Simulation summary

Crystal  Space group  Case  Functional  Result
InGa<sub>2</sub>P<sub>2</sub>Sb  Cm, No. 8  -  DFT-HSE06  calculated largest energy gap near the Fermi level 1.163 eV; calculated energy gap between occupied and unoccupied states 1.163 eV
beta-CrAsO<sub>4</sub>  -  Mg<sub>Cr</sub>, 1/8 substitution  DFT-HSE06  calculated largest energy gap near the Fermi level 1.565 eV; calculated energy gap between occupied and unoccupied states 1.424 eV; cell spin magnetic moment 20 Bohr magnetons; max. atomic spin moment m<sub>s</sub> 2.581 Bohr magnetons